Si-terminated MnP-type RhSi(011) with one Si atom replaced by S at a depth of 2.6 Å, indexed with b < a < c by BEEF-vdW on rescaled rev-vdW-DF2 geometries (remark: the same calculation in rev-vdW-DF2 missed its lab check on pure metals; reference state: run without spin, though it may be magnetic) -> energy change on moving the impurity to this site from an equivalent site 4.2 Å below the surface 0.40 eV
a-SiO2 slab with 4.1 surface OH per nm², reaction O-H* + MoOF4 → O-MoOF3* + HF at a full inhibitor layer of acetic acid (bound by AcOH + OH* → C2H3O2* + H2O; 3.4 per nm²), surface cell area 1.45 nm², p = 10 Pa by transition-state theory on rev-vdW-DF2//r2SCAN+rVV10 (remark: not checked against measurements; one patch of a glass that a learned potential made; the slab has a lower form; with estimated vibrations) -> log10 of the rate constant from the adsorbed state in s⁻¹ at 400 °C -0.5